| Compound | Space group | Method | VB spin splitting [meV] | VB spin-splitting coefficient α [eV Å] | Conduction-band spin splitting [meV] | Conduction-band spin-splitting coefficient α [eV Å] |
|---|---|---|---|---|---|---|
| K3Sr2PaO6 | C2/m | r²SCAN with spin–orbit coupling | 0.00 | 0.00 | 0.00 | 0.00 |